DFT-r2SCAN run on ZnGa8Al6 intermetallic (P-3) finished: Al 3p electron count per atom (filled states) = 2.0, DOS-weighted average of E − EF over occupied Al 3p states = -4.28 eV
r²SCAN+U run on barium cobalt oxide Ba2CoO4 (Cmcm) finished: Ba 5p electron count per atom (filled states) = 5.9, barycentre of the filled part of the Ba 5p band referenced to the valence band edge Ev = -11.06 eV, Co 3d electron count per atom (filled states) = 6.7, barycentre of the filled part of the Co 3d band referenced to the valence band edge Ev = -4.89 eV, O 2p electron count per atom (filled states) = 5.2, barycentre of the filled part of the O 2p band referenced to the valence band edge Ev = -1.86 eV
r²SCAN+rVV10 run on EuAu3(CN)6·3H2O (P6_3/mcm) finished: Eu 5d electron count per atom (filled states) = 1.2, DOS-weighted average of E − EF over occupied Eu 5d states = -4.75 eV, Eu 4f electron count per atom (filled states) = 6.4, DOS-weighted average of E − EF over occupied Eu 4f states = -1.03 eV, Au 5d electron count per atom (filled states) = 9.5, DOS-weighted average of E − EF over occupied Au 5d states = -3.47 eV
r²SCAN+U run on CsO8P2Pu (P-3) finished: Cs 5p electron count per atom (filled states) = 6.0, barycentre of the filled part of the Cs 5p band referenced to the valence band edge Ev = -5.37 eV, Pu 6d electron count per atom (filled states) = 1.5, barycentre of the filled part of the Pu 6d band referenced to the valence band edge Ev = -4.28 eV, Pu 5f electron count per atom (filled states) = 4.6, barycentre of the filled part of the Pu 5f band referenced to the valence band edge Ev = -2.18 eV
r²SCAN+rVV10 run on rubidium gold telluride Rb3AuTe2 (R-3c) finished: Te 5p electron count per atom (filled states) = 5.1, barycentre of the filled part of the Te 5p band referenced to the valence band edge Ev = -0.85 eV
DFT-r2SCAN run on rubidium indium hydride RbInH2 (Pnma) finished: H 1s electron count per atom (filled states) = 1.2, barycentre of the filled part of the H 1s band referenced to the valence band edge Ev = -3.61 eV
r²SCAN+rVV10 run on rubidium lithium uranium selenide Rb2Li2USe4 (C2/m) finished: Rb 4p electron count per atom (filled states) = 6.0, barycentre of the filled part of the Rb 4p band referenced to the valence band edge Ev = -11.23 eV, U 6d electron count per atom (filled states) = 2.4, U 5f electron count per atom (filled states) = 2.9, barycentre of the filled part of the U 5f band referenced to the valence band edge Ev = -0.62 eV, Se 4p electron count per atom (filled states) = 4.9
r²SCAN+rVV10 run on InNa2SbSe4 (P2/m) finished: Se 4p electron count per atom (filled states) = 4.8, barycentre of the filled part of the Se 4p band referenced to the valence band edge Ev = -2.52 eV
DFT-r2SCAN run on BCu2S3 (Cmc2_1) finished: Cu 3d electron count per atom (filled states) = 9.6, DOS-weighted average of E − EF over occupied Cu 3d states = -2.29 eV, B 2p electron count per atom (filled states) = 2.3, S 3p electron count per atom (filled states) = 4.6, DOS-weighted average of E − EF over occupied S 3p states = -4.08 eV
DFT-r2SCAN run on NiGaS2 (R3m) finished: Ni 3d electron count per atom (filled states) = 8.8, DOS-weighted average of E − EF over occupied Ni 3d states = -1.59 eV, Ga 4s electron count per atom (filled states) = 1.0, DOS-weighted average of E − EF over occupied Ga 4s states = -8.54 eV, Ga 4p electron count per atom (filled states) = 1.7, S 3p electron count per atom (filled states) = 4.6
DFT-r2SCAN run on Ge2Ni7Si (I4/mmm) finished: Si 3p electron count per atom (filled states) = 3.1, DOS-weighted average of E − EF over occupied Si 3p states = -4.95 eV
DFT-r2SCAN run on BaSn2 intermetallic (I4_1/amd) finished: Ba 5p electron count per atom (filled states) = 6.0, DOS-weighted average of E − EF over occupied Ba 5p states = -14.08 eV, Sn 5s electron count per atom (filled states) = 1.5, DOS-weighted average of E − EF over occupied Sn 5s states = -7.41 eV, Sn 5p electron count per atom (filled states) = 3.1, DOS-weighted average of E − EF over occupied Sn 5p states = -2.47 eV
DFT-r2SCAN run on Sc2HfRh9 intermetallic (P4/mmm) finished: Sc 3d electron count per atom (filled states) = 1.8, DOS-weighted average of E − EF over occupied Sc 3d states = -2.53 eV, Hf 5d electron count per atom (filled states) = 2.8, DOS-weighted average of E − EF over occupied Hf 5d states = -3.06 eV, Rh 4d electron count per atom (filled states) = 8.3, DOS-weighted average of E − EF over occupied Rh 4d states = -2.57 eV
DFT-r2SCAN run on silver ruthenium oxide Ag4Ru6O19 (I23) finished: Ag 4d electron count per atom (filled states) = 9.7, DOS-weighted average of E − EF over occupied Ag 4d states = -2.24 eV, Ru 4d electron count per atom (filled states) = 5.6, DOS-weighted average of E − EF over occupied Ru 4d states = -4.49 eV, O 2p electron count per atom (filled states) = 4.8, DOS-weighted average of E − EF over occupied O 2p states = -3.71 eV
DFT-r2SCAN run on ScPd2In3 intermetallic (Pmc2_1) finished: Sc 3d electron count per atom (filled states) = 1.7, DOS-weighted average of E − EF over occupied Sc 3d states = -2.16 eV, Pd 4d electron count per atom (filled states) = 9.3, DOS-weighted average of E − EF over occupied Pd 4d states = -3.61 eV, In 5s electron count per atom (filled states) = 1.1, DOS-weighted average of E − EF over occupied In 5s states = -5.95 eV
DFT-r2SCAN run on MoNiP2 (P63/mmc) finished: Mo 4d electron count per atom (filled states) = 5.4, DOS-weighted average of E − EF over occupied Mo 4d states = -3.59 eV, Ni 3d electron count per atom (filled states) = 8.8, DOS-weighted average of E − EF over occupied Ni 3d states = -3.15 eV, P 3p electron count per atom (filled states) = 3.6, DOS-weighted average of E − EF over occupied P 3p states = -4.99 eV
DFT-r2SCAN run on SnGe2O6 (C2/c) finished: Ge 4p electron count per atom (filled states) = 1.0, barycentre of the filled part of the Ge 4p band referenced to the valence band edge Ev = -3.92 eV, O 2p electron count per atom (filled states) = 5.0, barycentre of the filled part of the O 2p band referenced to the valence band edge Ev = -2.18 eV
r²SCAN+rVV10 run on francium americium telluride FrAmTe4 (P4/nbm) finished: Am 6d electron count per atom (filled states) = 2.0, Am 5f electron count per atom (filled states) = 6.6, DOS-weighted average of E − EF over occupied Am 5f states = -0.54 eV, Te 5s electron count per atom (filled states) = 1.8, DOS-weighted average of E − EF over occupied Te 5s states = -10.77 eV, Te 5p electron count per atom (filled states) = 4.3
r²SCAN+rVV10 run on C16H13Br4N (P-1) finished: C 2p electron count per atom (filled states) = 2.8, barycentre of the filled part of the C 2p band referenced to the valence band edge Ev = -5.29 eV, H 1s electron count per atom (filled states) = 0.7, barycentre of the filled part of the H 1s band referenced to the valence band edge Ev = -5.67 eV, N 2p electron count per atom (filled states) = 3.2, barycentre of the filled part of the N 2p band referenced to the valence band edge Ev = -5.93 eV
DFT-r2SCAN run on La9In2Ga intermetallic (P4/mmm) finished: In 5p electron count per atom (filled states) = 2.1, DOS-weighted average of E − EF over occupied In 5p states = -1.20 eV, Ga 4s electron count per atom (filled states) = 1.2, DOS-weighted average of E − EF over occupied Ga 4s states = -5.63 eV, Ga 4p electron count per atom (filled states) = 2.1, DOS-weighted average of E − EF over occupied Ga 4p states = -1.18 eV
r²SCAN+rVV10 run on indium ruthenium fluoride InRuF6 (C2/m) finished: In 5s electron count per atom (filled states) = 0.4, barycentre of the filled part of the In 5s band referenced to the valence band edge Ev = -7.74 eV, In 5p electron count per atom (filled states) = 0.5, barycentre of the filled part of the In 5p band referenced to the valence band edge Ev = -6.50 eV, Ru 4d electron count per atom (filled states) = 6.0, barycentre of the filled part of the Ru 4d band referenced to the valence band edge Ev = -2.35 eV
DFT-r2SCAN run on Ba2MgGa3Sn4 intermetallic (P-4m2) finished: Sn 5s electron count per atom (filled states) = 1.5, DOS-weighted average of E − EF over occupied Sn 5s states = -7.40 eV, Sn 5p electron count per atom (filled states) = 3.1, DOS-weighted average of E − EF over occupied Sn 5p states = -2.78 eV
r²SCAN+U run on NpO8S2 (C2/m) finished: Np 6d electron count per atom (filled states) = 1.3, barycentre of the filled part of the Np 6d band referenced to the valence band edge Ev = -4.51 eV, Np 5f electron count per atom (filled states) = 3.7, barycentre of the filled part of the Np 5f band referenced to the valence band edge Ev = -0.89 eV, S 3p electron count per atom (filled states) = 1.2, barycentre of the filled part of the S 3p band referenced to the valence band edge Ev = -6.29 eV
DFT-r2SCAN run on C3CdKN3O3 (Pnma) finished: K 3p electron count per atom (filled states) = 6.0, barycentre of the filled part of the K 3p band referenced to the valence band edge Ev = -11.23 eV, Cd 4d electron count per atom (filled states) = 10, barycentre of the filled part of the Cd 4d band referenced to the valence band edge Ev = -6.30 eV, C 2p electron count per atom (filled states) = 1.8, barycentre of the filled part of the C 2p band referenced to the valence band edge Ev = -4.74 eV
DFT-r2SCAN run on Sr2RhZrO6 (Fm-3m) finished: Rh 4d electron count per atom (filled states) = 6.9, DOS-weighted average of E − EF over occupied Rh 4d states = -3.56 eV, Zr 4d electron count per atom (filled states) = 2.0, DOS-weighted average of E − EF over occupied Zr 4d states = -4.27 eV, O 2p electron count per atom (filled states) = 5.0, DOS-weighted average of E − EF over occupied O 2p states = -3.37 eV
DFT-r2SCAN run on rhodium tantalum germanide Rh2TaGe (I4/mmm) finished: Ge 4p electron count per atom (filled states) = 2.9, DOS-weighted average of E − EF over occupied Ge 4p states = -4.62 eV
DFT-r2SCAN run on Bi2BrErO4 (P4/mmm) finished: Er 5d electron count per atom (filled states) = 1.1, barycentre of the filled part of the Er 5d band referenced to the valence band edge Ev = -3.13 eV, Bi 6s electron count per atom (filled states) = 1.7, barycentre of the filled part of the Bi 6s band referenced to the valence band edge Ev = -8.33 eV, Bi 6p electron count per atom (filled states) = 1.4, barycentre of the filled part of the Bi 6p band referenced to the valence band edge Ev = -3.53 eV
r²SCAN+rVV10 run on Ba3MnThS6 (R-3c) finished: Ba 5p electron count per atom (filled states) = 6.0, barycentre of the filled part of the Ba 5p band referenced to the valence band edge Ev = -12.60 eV, Mn 3d electron count per atom (filled states) = 5.3, barycentre of the filled part of the Mn 3d band referenced to the valence band edge Ev = -2.63 eV, Th 6d electron count per atom (filled states) = 2.4, Th 5f electron count per atom (filled states) = 0.7
DFT-r2SCAN run on SrNi2Si (Pmmn) finished: Ni 3d electron count per atom (filled states) = 9.0, DOS-weighted average of E − EF over occupied Ni 3d states = -2.09 eV, Si 3p electron count per atom (filled states) = 3.5, DOS-weighted average of E − EF over occupied Si 3p states = -3.57 eV
DFT-r2SCAN run on GaGeN2V4 (P-6m2) finished: V 3d electron count per atom (filled states) = 3.8, DOS-weighted average of E − EF over occupied V 3d states = -2.60 eV, Ga 4s electron count per atom (filled states) = 1.2, DOS-weighted average of E − EF over occupied Ga 4s states = -6.60 eV, Ga 4p electron count per atom (filled states) = 2.3, DOS-weighted average of E − EF over occupied Ga 4p states = -3.38 eV
DFT-r2SCAN run on AlCuGa2Ir2Ti3 (Amm2) finished: Ti 3d electron count per atom (filled states) = 2.8, DOS-weighted average of E − EF over occupied Ti 3d states = -2.40 eV, Ir 5d electron count per atom (filled states) = 8.0, DOS-weighted average of E − EF over occupied Ir 5d states = -3.56 eV, Cu 3d electron count per atom (filled states) = 9.6, DOS-weighted average of E − EF over occupied Cu 3d states = -4.18 eV
DFT-r2SCAN run on copper indium gallium germanide CuIn3Ga3Ge2 (P-62m) finished: Cu 3d electron count per atom (filled states) = 9.7, DOS-weighted average of E − EF over occupied Cu 3d states = -3.65 eV, In 5s electron count per atom (filled states) = 1.3, DOS-weighted average of E − EF over occupied In 5s states = -4.47 eV, In 5p electron count per atom (filled states) = 1.6, DOS-weighted average of E − EF over occupied In 5p states = -4.45 eV